Simulation summary

DFT-PBE run on VMn in Pm-3m, Mo substituting for Mn, 6.25% Mo finished: density of states within about 0.4 eV of the Fermi level = 0.546 states/eV per atom
DFT-PBE run on SiGe3N4O2 in P1, neutral O interstitial, 30-atom cell, from the pure elements (remark: doubtful: it includes the strain energy of another functional's geometry) finished: formation energy = 1.15 eV
DFT-r2SCAN run on ordered AlP0.4As0.6(11-20) in #160, d_slab = 8.0 Å finished: ionization energy = 5.78 eV
DFT-PBEsol run on Si3H, 2D sheet, outermost H replaced by Cl finished: calculated smallest direct gap = 1.119 eV
DFT-PBE run on HfTiNi2Sn2 in Pmn21, (110) surface, 7.6 Å film finished: mean distance to the nearest neighbour = 2.525 Å, distance between the film's outermost nuclei = 6.899 Å, shortest distance between two atoms = 2.435 Å
DFT-PBE run on SiGe in R-3m, (11-20) surface, 7.9 Å film, hydrogen-capped finished: electron affinity = 3.50 eV
DFT (LDA) run on hafnium titanium sulfide (Hf2TiS6) in #12, 2D sheet, 1L finished: ionization energy = 6.35 eV
PBE+rVV10L run on WZrSeTe3 in P3m1, Nb substituting for Zr, 1 in 4 finished: density of states within about 0.4 eV of the Fermi level = 0.502 states/eV per atom
DFT-r2SCAN run on D019 WCo3(0001), d_slab = 8.2 Å finished: calculated band gap = 0.00 eV
DFT-PBEsol run on Cs2MnS2 in Ibam, P substituting for S, 12.5% P finished: lattice constant a = 7.154 Å, lattice constant b = 13.84 Å, lattice constant c = 6.412 Å, mean distance from the doped site to its 2 nearest neighbours = 2.333 Å, change in volume per atom = 0.193 %
PET-OMAD-S (machine-learned potential) run on Re2SiGe in P21 (remark: without LO-TO splitting) finished: highest zone-center phonon = 440 cm⁻¹
rev-vdW-DF2 run on iron chloride (FeCl2) in #166, 2D sheet, 2-layer stack finished: mean distance to the nearest neighbour = 2.449 Å, height between the outermost atoms = 8.726 Å, mean spacing of the layers = 5.902 Å